We ran DFT-r2SCAN on ZrTiAs2O (C2/m) and found that its ΔEf is -1.62 eV atom⁻¹.
We ran DFT-r2SCAN on Mo3In (P4/mmm) and found that its density of states within about 0.2 eV of the Fermi energy is 0.609 states/eV per atom and its average Fermi velocity is 3.403 10⁵ m/s.